Relaxed structures from a DFT study of CH2CH2OH adsorbed on Mo(110) precovered with 1.7 PhEt per nm²

They can include metastable forms and reference structures, such as a clean host or a free molecule. Learned potentials proposed many of the starting structures, and made any amorphous part.

A slab (C26H35Mo100O), relaxed in rev-vdW-DF2 with the first 50 atoms held:
162
Lattice="13.6343 0 0 -4.5448 12.8545 0 0 0 25" pbc="T T F"
Mo 0 0 6
Mo 2.727 0 6
Mo 5.454 0 6
Mo 8.181 0 6
Mo 10.907 0 6
Mo -0.909 2.571 6
Mo 1.818 2.571 6
Mo 4.545 2.571 6
Mo 7.272 2.571 6
Mo 9.998 2.571 6
Mo -1.818 5.142 6
Mo 0.909 5.142 6
Mo 3.636 5.142 6
Mo 6.363 5.142 6
Mo 9.089 5.142 6
Mo -2.727 7.713 6
Mo 0 7.713 6
Mo 2.727 7.713 6
Mo 5.454 7.713 6
Mo 8.181 7.713 6
Mo -3.636 10.284 6
Mo -0.909 10.284 6
Mo 1.818 10.284 6
Mo 4.545 10.284 6
Mo 7.272 10.284 6
Mo 0.909 1.286 8.226
Mo 3.636 1.286 8.226
Mo 6.363 1.286 8.226
Mo 9.089 1.286 8.226
Mo 11.816 1.286 8.226
Mo 0 3.856 8.226
Mo 2.727 3.856 8.226
Mo 5.454 3.856 8.226
Mo 8.181 3.856 8.226
Mo 10.907 3.856 8.226
Mo -0.909 6.427 8.226
Mo 1.818 6.427 8.226
Mo 4.545 6.427 8.226
Mo 7.272 6.427 8.226
Mo 9.999 6.427 8.226
Mo -1.818 8.998 8.226
Mo 0.909 8.998 8.226
Mo 3.636 8.998 8.226
Mo 6.363 8.998 8.226
Mo 9.089 8.998 8.226
Mo -2.727 11.569 8.226
Mo 0 11.569 8.226
Mo 2.727 11.569 8.226
Mo 5.454 11.569 8.226
Mo 8.181 11.569 8.226
Mo 8.189 0.003 10.433
Mo 4.54 2.572 10.432
Mo 9.998 2.562 10.435
Mo -1.812 5.143 10.429
Mo 6.375 5.154 10.444
Mo -0.002 7.71 10.427
Mo 8.152 7.723 10.45
Mo 7.276 10.278 10.441
Mo -1.825 12.847 10.449
Mo 0.012 0.009 10.458
Mo 5.453 0.001 10.466
Mo 1.809 2.562 10.479
Mo 7.267 2.579 10.463
Mo 12.709 2.572 10.461
Mo 0.914 5.14 10.475
Mo 3.659 5.132 10.451
Mo 9.096 5.135 10.455
Mo 2.719 7.713 10.472
Mo 5.436 7.71 10.458
Mo 10.899 7.722 10.469
Mo -3.644 10.304 10.455
Mo -0.899 10.271 10.462
Mo 1.831 10.281 10.463
Mo 4.549 10.281 10.478
Mo 6.385 12.849 10.478
Mo 1.802 6.395 12.541
Mo 6.433 1.247 12.593
Mo 0.907 1.276 12.578
Mo 9.107 1.307 12.57
Mo 11.831 1.288 12.594
Mo 8.186 3.853 12.583
Mo 4.515 6.41 12.576
Mo 7.285 6.415 12.573
Mo 9.958 6.441 12.561
Mo -1.774 9.002 12.573
Mo -2.702 11.555 12.589
Mo 0.013 11.565 12.579
Mo 5.425 11.6 12.574
Mo 3.662 1.292 12.7
Mo 2.722 3.847 12.745
Mo 5.471 3.848 12.67
Mo 10.904 3.874 12.68
Mo -0.917 6.42 12.684
Mo 3.569 8.936 12.662
Mo 0.914 9.022 12.658
Mo 6.35 8.996 12.688
Mo 9.128 8.983 12.74
Mo 2.709 11.601 12.671
Mo 8.181 11.552 12.704
Mo -0.009 3.85 12.757
C 5.291 2.108 14.571
C 11.031 5.617 14.586
C 6.596 10.739 14.594
H 1.283 8.58 14.731
C 2.328 9.012 14.65
H 6.181 1.477 14.824
C 2.856 2.353 14.828
C 12.036 3.387 14.82
C 4.332 4.37 14.829
H 10.14 6.241 14.831
C 9.047 10.525 14.815
C 3.997 1.458 14.857
C 5.491 3.529 14.855
C 2.993 3.801 14.915
C -0.267 3.974 14.935
C 10.836 4.187 14.858
C -0.156 5.423 14.895
C -1.316 6.259 14.866
C 7.596 8.493 14.866
C 8.927 9.075 14.919
C 6.422 9.312 14.873
O 3.05 11.337 14.884
H 5.717 11.365 14.867
C 7.889 11.394 14.871
H 2.951 8.174 15.023
H 1.909 1.931 15.193
H 11.946 2.354 15.174
H 4.441 5.412 15.163
H 7.499 7.45 15.197
H -3.637 10.95 15.171
H 6.416 3.876 15.318
H 8.735 4.229 15.287
H 0.781 5.865 15.253
H -1.286 7.247 15.331
H 5.506 8.952 15.347
H 9.725 8.522 15.422
H 2.894 12.179 15.359
H 0.143 12.356 15.402
H 11.612 0.398 15.514
H 9.503 2.649 15.536
H 0.484 3.405 15.486
H 2.239 4.37 15.46
H 13.383 0.305 15.648
C 2.4 10.204 15.575
C 9.651 3.735 15.679
H -1.575 12.625 15.687
C 3.96 0.253 15.77
C 7.904 12.586 15.799
H 1.395 10.539 15.878
H 3.008 10.005 16.474
C 4.258 0.608 17.233
C 9.806 4.059 17.171
H 5.254 1.068 17.334
H 9.924 5.142 17.33
C 7.759 12.188 17.274
H 6.825 11.63 17.44
H 3.521 1.329 17.619
H 10.695 3.56 17.587
H 8.594 11.544 17.59
H 8.926 3.724 17.742
H 12.292 0.221 17.925
H -0.317 12.568 17.874

A slab (C26H35Mo100O), relaxed in rev-vdW-DF2 with the first 50 atoms held:
162
Lattice="13.6343 0 0 -4.5448 12.8545 0 0 0 25" pbc="T T F"
Mo 0 0 6
Mo 2.727 0 6
Mo 5.454 0 6
Mo 8.181 0 6
Mo 10.907 0 6
Mo -0.909 2.571 6
Mo 1.818 2.571 6
Mo 4.545 2.571 6
Mo 7.272 2.571 6
Mo 9.998 2.571 6
Mo -1.818 5.142 6
Mo 0.909 5.142 6
Mo 3.636 5.142 6
Mo 6.363 5.142 6
Mo 9.089 5.142 6
Mo -2.727 7.713 6
Mo 0 7.713 6
Mo 2.727 7.713 6
Mo 5.454 7.713 6
Mo 8.181 7.713 6
Mo -3.636 10.284 6
Mo -0.909 10.284 6
Mo 1.818 10.284 6
Mo 4.545 10.284 6
Mo 7.272 10.284 6
Mo 0.909 1.286 8.226
Mo 3.636 1.286 8.226
Mo 6.363 1.286 8.226
Mo 9.089 1.286 8.226
Mo 11.816 1.286 8.226
Mo 0 3.856 8.226
Mo 2.727 3.856 8.226
Mo 5.454 3.856 8.226
Mo 8.181 3.856 8.226
Mo 10.907 3.856 8.226
Mo -0.909 6.427 8.226
Mo 1.818 6.427 8.226
Mo 4.545 6.427 8.226
Mo 7.272 6.427 8.226
Mo 9.999 6.427 8.226
Mo -1.818 8.998 8.226
Mo 0.909 8.998 8.226
Mo 3.636 8.998 8.226
Mo 6.363 8.998 8.226
Mo 9.089 8.998 8.226
Mo -2.727 11.569 8.226
Mo 0 11.569 8.226
Mo 2.727 11.569 8.226
Mo 5.454 11.569 8.226
Mo 8.181 11.569 8.226
Mo 8.177 0.012 10.442
Mo 4.548 2.575 10.429
Mo 10.005 2.556 10.429
Mo -1.808 5.139 10.432
Mo 6.376 5.144 10.449
Mo 0.004 7.707 10.429
Mo 8.154 7.716 10.45
Mo 7.274 10.277 10.44
Mo -1.818 12.852 10.449
Mo 0.009 0.008 10.451
Mo 5.444 0.001 10.47
Mo 1.815 2.566 10.483
Mo 7.269 2.585 10.463
Mo 12.709 2.574 10.455
Mo 0.909 5.144 10.464
Mo 3.657 5.135 10.451
Mo 9.102 5.131 10.461
Mo -2.731 7.72 10.47
Mo 2.719 7.71 10.462
Mo 5.441 7.713 10.455
Mo -3.642 10.303 10.451
Mo -0.896 10.268 10.465
Mo 1.839 10.274 10.458
Mo 4.549 10.285 10.477
Mo 6.379 12.847 10.477
Mo 0.877 1.26 12.555
Mo 6.394 1.285 12.631
Mo 9.115 1.302 12.574
Mo 11.83 1.278 12.595
Mo 2.74 3.824 12.647
Mo 8.226 3.855 12.561
Mo 1.824 6.383 12.55
Mo 7.289 6.425 12.574
Mo 9.974 6.445 12.56
Mo 4.522 6.453 12.55
Mo -1.777 8.985 12.566
Mo 0.93 9.019 12.646
Mo -2.722 11.549 12.579
Mo -0.009 11.53 12.557
Mo 2.717 11.575 12.645
Mo 5.415 11.599 12.592
Mo 3.651 1.251 12.743
Mo 5.479 3.881 12.704
Mo 10.925 3.866 12.687
Mo -0.904 6.412 12.689
Mo 3.582 8.931 12.679
Mo 6.363 9.01 12.695
Mo 9.136 8.978 12.734
Mo 8.176 11.547 12.698
Mo 0.009 3.837 12.769
C 11.086 5.651 14.592
C 2.395 9.07 14.647
C 6.621 10.72 14.59
C 3.172 2.666 14.72
H 1.265 8.921 14.724
C 5.221 1.286 14.753
C 6.035 2.498 14.773
C 12.081 3.414 14.837
C 3.989 3.881 14.771
H 10.199 6.281 14.834
C 9.075 10.543 14.789
C 3.78 1.353 14.938
C 5.414 3.786 14.93
C -0.22 3.997 14.949
C 10.882 4.22 14.861
C -0.101 5.446 14.9
C -1.26 6.283 14.877
C 7.652 8.49 14.857
C 8.974 9.089 14.912
C 6.464 9.292 14.874
H 5.735 11.346 14.858
C 7.903 11.397 14.861
O 2.648 11.517 14.91
H 5.701 0.369 15.103
H 7.069 2.409 15.117
H 2.157 2.745 15.112
H 3.518 4.802 15.128
H 2.78 8.137 15.104
H -3.614 10.981 15.141
H -0.876 11.361 15.107
H 3.442 12.068 15.092
H 11.984 2.385 15.2
H 7.569 7.445 15.187
H 8.784 4.274 15.313
H 0.843 5.878 15.252
H -1.221 7.28 15.322
H 5.962 4.595 15.413
H 9.776 8.553 15.426
H 5.562 8.907 15.353
H 11.588 0.377 15.526
H 0.525 3.442 15.523
H 13.36 0.337 15.616
H 9.554 2.692 15.564
C 2.761 10.21 15.578
H 2.015 0.391 15.657
C 9.702 3.78 15.698
C 7.906 12.589 15.79
C 3.084 0.444 15.937
H 3.801 10.096 15.92
C -0.893 11.893 16.082
H 2.105 10.274 16.465
H 0.133 11.901 16.478
H -1.511 11.292 16.768
H 3.117 0.942 16.928
C 9.877 4.111 17.187
H 10.002 5.195 17.338
C 7.816 12.187 17.269
H 6.906 11.596 17.461
H 10.768 3.611 17.595
H 8.681 11.572 17.562
H 9.002 3.784 17.77
H 12.335 0.219 17.921

A slab (C26H35Mo100O), relaxed in rev-vdW-DF2 with the first 50 atoms held:
162
Lattice="13.6343 0 0 -4.5448 12.8545 0 0 0 25" pbc="T T F"
Mo 0 0 6
Mo 2.727 0 6
Mo 5.454 0 6
Mo 8.181 0 6
Mo 10.907 0 6
Mo -0.909 2.571 6
Mo 1.818 2.571 6
Mo 4.545 2.571 6
Mo 7.272 2.571 6
Mo 9.998 2.571 6
Mo -1.818 5.142 6
Mo 0.909 5.142 6
Mo 3.636 5.142 6
Mo 6.363 5.142 6
Mo 9.089 5.142 6
Mo -2.727 7.713 6
Mo 0 7.713 6
Mo 2.727 7.713 6
Mo 5.454 7.713 6
Mo 8.181 7.713 6
Mo -3.636 10.284 6
Mo -0.909 10.284 6
Mo 1.818 10.284 6
Mo 4.545 10.284 6
Mo 7.272 10.284 6
Mo 0.909 1.286 8.226
Mo 3.636 1.286 8.226
Mo 6.363 1.286 8.226
Mo 9.089 1.286 8.226
Mo 11.816 1.286 8.226
Mo 0 3.856 8.226
Mo 2.727 3.856 8.226
Mo 5.454 3.856 8.226
Mo 8.181 3.856 8.226
Mo 10.907 3.856 8.226
Mo -0.909 6.427 8.226
Mo 1.818 6.427 8.226
Mo 4.545 6.427 8.226
Mo 7.272 6.427 8.226
Mo 9.999 6.427 8.226
Mo -1.818 8.998 8.226
Mo 0.909 8.998 8.226
Mo 3.636 8.998 8.226
Mo 6.363 8.998 8.226
Mo 9.089 8.998 8.226
Mo -2.727 11.569 8.226
Mo 0 11.569 8.226
Mo 2.727 11.569 8.226
Mo 5.454 11.569 8.226
Mo 8.181 11.569 8.226
Mo 5.458 0.007 10.448
Mo 13.609 0 10.442
Mo 10.015 2.577 10.438
Mo -1.798 5.144 10.449
Mo 3.646 5.144 10.423
Mo 6.35 5.152 10.445
Mo -0.017 7.713 10.45
Mo 5.462 7.709 10.441
Mo 10.908 7.697 10.447
Mo -0.902 10.281 10.445
Mo 7.283 10.284 10.443
Mo 3.641 12.833 10.447
Mo 10.889 0.002 10.466
Mo -0.9 2.579 10.477
Mo 1.83 2.559 10.451
Mo 4.547 2.571 10.467
Mo 7.291 2.557 10.454
Mo 0.919 5.133 10.475
Mo 9.09 5.152 10.473
Mo 2.721 7.714 10.475
Mo 8.178 7.731 10.458
Mo -3.62 10.271 10.473
Mo 1.812 10.304 10.455
Mo 4.566 10.272 10.47
Mo -1.812 12.841 10.475
Mo 0.951 1.286 12.616
Mo 3.719 1.254 12.628
Mo 6.358 1.279 12.591
Mo 5.499 3.837 12.558
Mo 8.148 3.84 12.579
Mo 0.009 3.876 12.623
Mo 2.715 3.878 12.625
Mo -0.886 6.428 12.6
Mo 1.821 6.418 12.573
Mo 10.021 6.425 12.563
Mo 3.62 9.01 12.578
Mo 9.102 8.991 12.589
Mo -2.77 11.61 12.601
Mo 2.75 11.559 12.566
Mo 5.492 11.555 12.597
Mo 8.194 11.552 12.57
Mo 9.086 1.294 12.692
Mo 11.834 1.259 12.742
Mo 10.95 3.842 12.682
Mo 4.557 6.398 12.686
Mo 7.314 6.412 12.74
Mo -1.815 9.004 12.691
Mo 0.945 8.96 12.743
Mo 6.358 8.974 12.715
Mo -0.003 11.535 12.707
C 1.364 2.853 14.389
H 3.401 3.872 14.535
C 9.131 2.92 14.588
C 4.754 8.15 14.578
C -1.575 10.734 14.583
H 1.06 1.793 14.68
C 10.271 0.748 14.786
H 4.452 2.046 14.832
H 8.206 3.489 14.845
C 7.198 7.94 14.815
C -0.604 8.47 14.773
H 3.868 8.78 14.836
C -1.796 9.299 14.849
C 11.564 1.412 14.94
C 9.023 1.481 14.863
O 3.484 1.816 14.949
H 0.64 3.498 14.927
C 10.387 3.625 14.873
C 5.752 5.91 14.9
C 7.081 6.49 14.927
C 4.58 6.725 14.878
C 6.039 8.81 14.874
C 0.733 9.045 14.929
C 0.861 10.486 14.919
C -0.28 11.345 14.893
H -2.45 11.375 14.851
C 11.577 2.858 14.978
C 2.742 3.05 15.016
H -0.711 7.428 15.116
H 5.693 12.557 15.114
H 5.661 4.87 15.237
H 8.138 8.364 15.185
H 6.929 1.373 15.332
H 10.355 4.623 15.317
H 3.654 6.371 15.336
H 1.816 10.903 15.261
H 12.371 0.867 15.436
H -1.18 3.349 15.399
H 7.881 5.939 15.429
H 1.503 8.453 15.428
H -0.239 12.328 15.365
H 9.817 9.484 15.502
H 10.473 7.835 15.629
H 5.204 10.643 15.574
H 3.273 12.708 15.551
C 7.888 0.947 15.702
H 6.976 10.563 15.696
C -2.917 8.903 15.781
C 6.048 9.977 15.835
H 2.68 3.386 16.068
C 8.052 1.264 17.194
C -2.579 9.165 17.255
C 5.916 9.535 17.299
H 8.092 2.351 17.363
H -2.351 10.229 17.422
H 4.988 8.964 17.455
H 8.986 0.83 17.584
H -1.698 8.581 17.565
H 6.76 8.89 17.591
H 7.214 0.858 17.78
H 10.214 8.889 17.91
H 5.9 10.404 17.975

A slab (C24H30Mo100), relaxed in rev-vdW-DF2 with the first 50 atoms held:
154
Lattice="13.6343 0 0 -4.5448 12.8545 0 0 0 25" pbc="T T F"
Mo 0 0 6
Mo 2.727 0 6
Mo 5.454 0 6
Mo 8.181 0 6
Mo 10.907 0 6
Mo -0.909 2.571 6
Mo 1.818 2.571 6
Mo 4.545 2.571 6
Mo 7.272 2.571 6
Mo 9.998 2.571 6
Mo -1.818 5.142 6
Mo 0.909 5.142 6
Mo 3.636 5.142 6
Mo 6.363 5.142 6
Mo 9.089 5.142 6
Mo -2.727 7.713 6
Mo 0 7.713 6
Mo 2.727 7.713 6
Mo 5.454 7.713 6
Mo 8.181 7.713 6
Mo -3.636 10.284 6
Mo -0.909 10.284 6
Mo 1.818 10.284 6
Mo 4.545 10.284 6
Mo 7.272 10.284 6
Mo 0.909 1.286 8.226
Mo 3.636 1.286 8.226
Mo 6.363 1.286 8.226
Mo 9.089 1.286 8.226
Mo 11.816 1.286 8.226
Mo 0 3.856 8.226
Mo 2.727 3.856 8.226
Mo 5.454 3.856 8.226
Mo 8.181 3.856 8.226
Mo 10.907 3.856 8.226
Mo -0.909 6.427 8.226
Mo 1.818 6.427 8.226
Mo 4.545 6.427 8.226
Mo 7.272 6.427 8.226
Mo 9.999 6.427 8.226
Mo -1.818 8.998 8.226
Mo 0.909 8.998 8.226
Mo 3.636 8.998 8.226
Mo 6.363 8.998 8.226
Mo 9.089 8.998 8.226
Mo -2.727 11.569 8.226
Mo 0 11.569 8.226
Mo 2.727 11.569 8.226
Mo 5.454 11.569 8.226
Mo 8.181 11.569 8.226
Mo 8.189 -0.001 10.434
Mo 4.541 2.576 10.436
Mo 9.999 2.561 10.433
Mo -1.81 5.141 10.428
Mo 6.373 5.153 10.448
Mo 0.005 7.705 10.428
Mo 8.154 7.721 10.448
Mo 1.821 10.282 10.447
Mo 7.275 10.28 10.443
Mo 0.01 0.011 10.456
Mo 5.446 0.005 10.47
Mo 1.809 2.565 10.479
Mo 7.268 2.578 10.465
Mo 12.709 2.573 10.462
Mo 0.917 5.14 10.475
Mo 3.655 5.138 10.462
Mo 9.096 5.134 10.454
Mo 2.724 7.71 10.465
Mo 5.439 7.701 10.458
Mo 10.901 7.722 10.466
Mo -3.643 10.305 10.456
Mo -0.903 10.279 10.459
Mo 4.555 10.279 10.472
Mo -1.823 12.845 10.454
Mo 6.385 12.848 10.479
Mo 6.426 1.232 12.598
Mo 0.906 1.277 12.577
Mo 9.091 1.282 12.575
Mo 11.83 1.286 12.595
Mo 8.183 3.849 12.582
Mo 4.522 6.432 12.588
Mo 7.285 6.414 12.572
Mo 9.959 6.437 12.56
Mo 1.811 6.453 12.577
Mo -1.78 8.993 12.567
Mo 0.904 8.998 12.596
Mo 3.611 9.011 12.592
Mo -2.701 11.555 12.584
Mo 0.029 11.553 12.595
Mo 2.726 11.554 12.618
Mo 5.394 11.601 12.612
Mo 3.664 1.291 12.696
Mo 5.465 3.852 12.671
Mo 10.901 3.869 12.674
Mo -0.91 6.411 12.687
Mo 6.371 8.995 12.688
Mo 9.131 8.982 12.737
Mo 8.176 11.555 12.701
Mo -0.001 3.855 12.755
Mo 2.72 3.859 12.752
C 5.268 2.051 14.582
C 11.019 5.604 14.581
C 6.606 10.746 14.586
H 6.146 1.409 14.84
C 2.833 2.312 14.817
C 12.018 3.373 14.82
H 10.127 6.229 14.824
C 9.057 10.543 14.801
C 3.969 1.413 14.86
C 5.471 3.474 14.861
C 2.98 3.76 14.925
C -0.285 3.958 14.935
C 10.821 4.174 14.852
C 4.32 4.318 14.869
C -0.17 5.405 14.904
C -1.327 6.243 14.865
C 7.612 8.508 14.887
C 8.94 9.092 14.92
C 6.439 9.322 14.877
H 5.718 11.367 14.858
C 7.895 11.408 14.865
H 1.879 1.893 15.17
H 11.925 2.339 15.171
H 8.71 4.209 15.238
H 4.434 5.354 15.213
H 7.518 7.466 15.22
H -3.627 10.97 15.153
H 6.402 3.813 15.317
H 0.765 5.849 15.262
H -1.293 7.231 15.329
H 5.513 8.958 15.328
H 9.743 8.545 15.421
H 0.125 12.306 15.399
H 11.606 0.398 15.533
H 9.481 2.632 15.511
H 0.465 3.385 15.485
H 2.223 4.331 15.463
H 13.379 0.324 15.645
H -1.614 12.553 15.618
C 3.915 0.187 15.744
C 9.621 3.72 15.65
C 7.908 12.594 15.802
C 9.741 4.052 17.144
C 4.154 0.521 17.223
H 9.847 5.137 17.301
C 7.787 12.182 17.276
H 5.142 0.984 17.367
H 6.86 11.614 17.449
H 3.394 1.228 17.593
H 10.625 3.562 17.581
H 8.633 11.545 17.576
H 8.853 3.712 17.697
H -0.435 12.468 17.844
H 12.318 0.21 17.933
